{"formula": "substitutional Mg on Si sites at the (011) twin boundary of C54-TiSi2", "case": "areal solute density 1/1.13 nm⁻², indices referred to a cell with a < b < c", "xc": "RPBE", "remark": "not checked against measurements", "E_seg at the most stable segregation site, relative to a substitutional site in bulk TiSi2 (negative if bound) [eV]": 0.01}
{"formula": "Ti substituting for Si at the metastable form of the coincidence interface of C54 TiSi2(001) with N-terminated wurtzite AlN(000-1)", "case": "substituting for Si 0.8 Å from the interface plane, one antisite atom per 0.79 nm², matched at 4:9 surface cells, rotated by 0.1°, AlN strained by 2.5% and 1.9%, with a the shortest axis and c the longest", "xc": "r2SCAN", "remark": "not checked against measurements; an idealized interface, with no sites tried inside the AlN; the clean interface may be only metastable", "energy change on moving the solute from a substitutional site in bulk TiSi2 to the segregation site [eV]": -1.14}